DFT results

| Compound | Symmetry | Method | Binding energy of the lowest direct exciton [eV] | Energy of the lowest bright exciton [eV] | Refractive index at 589 nm with excitons |
|---|---|---|---|---|---|
| Sr2CdI6 | P-31m | HSE06+BSE | 0.626 | 2.896 | 2.173 |